[GGA-PBEsol] IrAgS4 (iridium silver sulfide) (P2/m): K0 = 61 GPa
[r²SCAN] CdAg2SiTe4 (I-42m): cell parameter a = 6.308 angstrom, c-axis lattice parameter = 12.68 angstrom, density ρ = 5.705 g/cm^3, mean nearest-neighbour (NN) spacing = 2.642 angstrom
[sX-LDA] Li-Ta-Rh-Tl compound LiTaRhTl (F-43m): effective mass of electrons = 1.83 m_e
[GGA-PBEsol] 2H β-CuCNS, under uniaxial strain of -4.5% in the [11-20] direction, other dimensions fixed: mh* (harmonic average over directions) = 0.750 m_e, energy difference ΔE with respect to the unstrained lattice = 7.208 meV atom⁻¹, uniaxial stress (tension positive) = -2.989 GPa
[PBEsol+DMFT] CuMnS2 (copper manganese sulfide) (P6_3/mmc): max. long-lived d moment (PM state) = 3.007 μ_B, largest instantaneous d-shell magnetic moment = 3.309 μ_B
[rev-vdW-DF2] Bi2Sb2STe5 (R3m), uniaxial strain ε = +2% along [11-20] (remark: doubtful: the gap is so narrow that the bands may be inverted): effective mass of electrons = 0.16 m_e
[GGA-PBEsol] RbKSe5 (Cm): mh* (harmonic average over directions) = 0.435 m_e
[evGW@r2SCAN] Zn2LaBiO6 (R-3), +3.6% shear strain between [11-20] and [1-100]: calculated bandgap = 4.4 eV